{"compound": "Ca2OTe", "space_group": "P4/nmm", "method": "r2SCAN+D4", "mean electron mass [m_e]": 0.35}
{"compound": "ordered Cd0.5Zn0.5Se0.5Te0.5", "space_group": "I212121", "system": "pressurized to 2 GPa", "method": "HSE06", "theoretical band gap [eV]": 1.67}
{"compound": "InAg8", "space_group": "I4/mmm", "method": "PET-OMat-S (machine-learned potential)", "elastic constant C44 [GPa]": 31.76, "Poisson's ratio (Hill average)": 0.385, "longitudinal speed of sound in a polycrystal [km/s]": 3.405, "transverse speed of sound in a polycrystal [km/s]": 1.471, "elastic Debye temperature [K]": 187.7}
{"compound": "WP2", "space_group": "Cmc21", "system": "applied [010]–[100] shear of +6.75%", "method": "r2SCAN", "density of states within about 0.2 eV of the Fermi level [states/eV per atom]": 0.166, "Drude plasma energy (mean over directions) [eV]": 2.302, "resistivity times mean free path, ρλ (mean over directions) [10⁻¹⁶ Ω m²]": 42.91, "energy relative to the unstrained cell [meV/atom]": 28.64, "shear stress [GPa]": 9.130}
{"compound": "2H-Au", "system": "+1% [11-20] uniaxial strain, lateral dimensions fixed", "method": "PBEsol", "remark": "without LO-TO splitting", "top optical phonon [cm-1]": 142}
{"compound": "Al2NP", "space_group": "P3m1", "method": "PET-OMAD-S (machine-learned potential)", "energy of formation [eV/atom]": -0.72}
{"compound": "Co2GaAl", "space_group": "P4/mmm", "method": "PBEsol", "phonon-limited resistivity at 300 K [μΩ cm]": 5.6}
{"compound": "InAg2Bi", "space_group": "Pm", "system": "at 8 GPa", "method": "TM", "density of states within about 0.2 eV of the Fermi level [states/eV per atom]": 0.326, "mean Fermi velocity [10⁵ m/s]": 8.764}